r2SCAN+U run on CoCrO4 (space group I41md) finished: number of 3d electrons per cobalt atom in filled states = 7.1, normalized first moment of the occupied Co 3d projected density of states about EF = -3.24 eV, number of 3d electrons per chromium atom in filled states = 3.9, normalized first moment of the occupied Cr 3d projected density of states about EF = -3.58 eV, number of 2p electrons per oxygen atom in filled states = 4.8, normalized first moment of the occupied O 2p projected density of states about EF = -3.86 eV
DFT-r2SCAN run on Ca2PbZrO6 (space group R3) finished: calculated minimum vertical band gap in the presence of SOC = 3.14 eV
DFT-r2SCAN run on calcium selenate (space group P21/c) finished: formation energy from the elements = -1.78 eV/atom [measured: CaSeO4 (phase not stated): formation enthalpy -1112.1 kJ/mol (powder, 298 K, solution calorimetry)]
DFT-r2SCAN run on BaCaPdSi3 (space group Fmmm) finished: average volume per atom = 23.6 Å3/atom
DFT-r2SCAN run on Ca3Zn6Sn5 (space group Pmmn) finished: plasma frequency = 3.88 eV, r.m.s. Fermi speed = 6.50 ×10⁵ m/s, product of electrical resistivity ρ and carrier mean free path λ = 22.9 ×10⁻¹⁶ Ω m², lowest plasma frequency ωp = 2.88 eV, ωp,max = 4.60 eV, ρ × λ (best axis) = 16.6 ×10⁻¹⁶ Ω m²
DFT-r2SCAN run on Nb3WMo4 (space group P4/mmm) finished: average volume per atom = 16.4 Å3/atom
r2SCAN+rVV10 run on Ag2SbCl8 (space group C2/m) finished: normalized first moment of the occupied Cl 3p projected density of states about EF = -2.83 eV
DFT-r2SCAN run on Sc5Al2Bi2 (space group Cmce) finished: formation energy from the elements = -0.62 eV/atom
DFT-r2SCAN run on SrRu2As2 (space group I4/mmm) finished: Sr 4d PDOS at EF (states/eV/Sr atom) = 0.12, Ru 4d PDOS at EF (states/eV/Ru atom) = 0.46, As 4s PDOS at EF (states/eV/As atom) = 0.036, As 4p PDOS at EF (states/eV/As atom) = 0.20
DFT-r2SCAN run on Y3Pt2Au (space group P4/mmm) finished: Y 4d PDOS at EF (states/eV/Y atom) = 0.59, Pt 5d PDOS at EF (states/eV/Pt atom) = 0.22, Au 5d PDOS at EF (states/eV/Au atom) = 0.090
DFT-r2SCAN run on VFe2Pt6 (space group Fmmm) finished: formation energy from the elements = -0.43 eV/atom
r2SCAN+U run on CeCrTiO6 (space group P42nm) finished: Curie point = 41 K, mean-field transition temperature TMF = 52 K, paramagnetic Curie temperature θp = 52 K, energy width of the spin-wave spectrum = 21 meV, quadratic spin-wave dispersion coefficient = 64 meV Å², micromagnetic exchange stiffness = 0.49 pJ/m